First-principles data

Formula & Symmetry & Case & Functional & Result \\
\hline
MoCrCoIr & Pmmm & 193Ir Mössbauer effect & r2SCAN meta-GGA & iridium isomer shift referenced to metallic iridium 1.61 mm/s \\
Y2IrPd & P4/mmm & 193Ir Mössbauer effect & r2SCAN meta-GGA & iridium isomer shift referenced to metallic iridium 1.78 mm/s \\
La6RuIrAu2 & P21/c & 193Ir Mössbauer spectrum & r2SCAN meta-GGA & iridium isomer shift referenced to metallic iridium 3.82 mm/s \\
HfRh2IrB & P4/mmm & 193Ir Mössbauer spectrum & r2SCAN meta-GGA & iridium isomer shift referenced to metallic iridium -0.17 mm/s \\
Ba2IrPdZn6 & Fm-3m & 193Ir Mössbauer effect & r2SCAN meta-GGA & iridium isomer shift referenced to metallic iridium 0.50 mm/s; Ir Mössbauer ΔEQ 0.00 mm/s \\
Sc2IrPtAl4 & Amm2 & 193Ir Mössbauer effect & r2SCAN meta-GGA & iridium isomer shift referenced to metallic iridium 1.17 mm/s \\
Th2IrAs2 & P63/mmc & 193Ir Mössbauer effect & r2SCAN meta-GGA & iridium isomer shift referenced to metallic iridium 0.24 mm/s \\
Ca2LaIr & Cmcm & 193Ir Mössbauer spectrum & r2SCAN+rVV10 & iridium isomer shift referenced to metallic iridium 2.67 mm/s \\
Ti3Ir2Pd & P4/mmm & 193Ir Mössbauer spectrum & r2SCAN meta-GGA & iridium isomer shift referenced to metallic iridium 1.40 mm/s \\
YIrH6 & R-3m & 193Ir Mössbauer spectrum & r2SCAN meta-GGA & iridium isomer shift referenced to metallic iridium 0.78 mm/s \\
Sc4Ir2Ga & R-3m & 193Ir Mössbauer effect & r2SCAN meta-GGA & iridium isomer shift referenced to metallic iridium 2.30 mm/s \\
Mg2Ir2B & Immm & 193Ir Mössbauer effect & r2SCAN meta-GGA & iridium isomer shift referenced to metallic iridium 0.30 mm/s \\
BaIr2B2 & Fddd & 193Ir Mössbauer effect & r2SCAN meta-GGA & iridium isomer shift referenced to metallic iridium 0.96 mm/s \\
ScIrCl6 & C2 & 193Ir Mössbauer effect & r2SCAN+rVV10 & iridium isomer shift referenced to metallic iridium -2.00 mm/s \\
Mg4RhIrGe2 & P-6m2 & 193Ir Mössbauer effect & r2SCAN meta-GGA & iridium isomer shift referenced to metallic iridium 0.35 mm/s \\
Cr2IrTe6 & C2/m & 193Ir Mössbauer effect & r2SCAN+rVV10 & iridium isomer shift referenced to metallic iridium -0.58 mm/s \\
InGeIrO6 & P-31c & 193Ir Mössbauer effect & r2SCAN meta-GGA & iridium isomer shift referenced to metallic iridium -0.15 mm/s \\
K4RhIr3S8 & R-3m & 193Ir Mössbauer effect & r2SCAN meta-GGA & iridium isomer shift referenced to metallic iridium -0.79 mm/s \\
Zr2RhIr & Cmcm & 193Ir Mössbauer spectrum & r2SCAN meta-GGA & iridium isomer shift referenced to metallic iridium 2.45 mm/s \\
Ca3Ir4Ga4 & I-43m & 193Ir Mössbauer spectrum & r2SCAN meta-GGA & iridium isomer shift referenced to metallic iridium 0.06 mm/s \\
PtIrO4 & I41md & 193Ir Mössbauer spectrum & r2SCAN meta-GGA & iridium isomer shift referenced to metallic iridium -0.95 mm/s \\
CuZn2IrO6 & P21/c & 193Ir Mössbauer spectrum & r2SCAN meta-GGA & iridium isomer shift referenced to metallic iridium 0.54 mm/s \\
Ca2IrO4 & Pbca & 193Ir Mössbauer effect & r2SCAN meta-GGA & iridium isomer shift referenced to metallic iridium -1.06 mm/s \\
Co2Ni5Ir & Immm & 193Ir Mössbauer effect & r2SCAN meta-GGA & iridium isomer shift referenced to metallic iridium 0.67 mm/s \\
MnGaIrO6 & C2/c & 193Ir Mössbauer spectrum & r2SCAN meta-GGA & iridium isomer shift referenced to metallic iridium 0.50 mm/s \\
Rh2Ir & P-3m1 & 193Ir Mössbauer effect & r2SCAN meta-GGA & iridium isomer shift referenced to metallic iridium 0.46 mm/s \\
Ca8IrPd2 & C2/m & 193Ir Mössbauer effect & r2SCAN meta-GGA & iridium isomer shift referenced to metallic iridium 1.94 mm/s \\
Y3IrPdAgIn3 & P-6 & 193Ir Mössbauer effect & r2SCAN meta-GGA & iridium isomer shift referenced to metallic iridium 1.25 mm/s \\
Sr2Ir2Ga2B & C2/m & 193Ir Mössbauer effect & r2SCAN meta-GGA & iridium isomer shift referenced to metallic iridium 0.80 mm/s \\
Mg2FeIrO6 & R3 & 193Ir Mössbauer effect & r2SCAN meta-GGA & iridium isomer shift referenced to metallic iridium -0.21 mm/s \\
CaGeIrO6 & P-31c & 193Ir Mössbauer effect & r2SCAN meta-GGA & iridium isomer shift referenced to metallic iridium 0.86 mm/s \\
LaNiIr2Al4 & R-3m & 193Ir Mössbauer effect & r2SCAN meta-GGA & iridium isomer shift referenced to metallic iridium 0.80 mm/s \\